DFT results

compound & space group & case & functional & BSE refractive index at 589 nm \\
\hline
Mg4HfGe3O12 & P-1 & - & G0W0+BSE & 1.911 \\
Y3GaO6 & Cmc21 & at 12 GPa & HSE06+BSE & 2.054 \\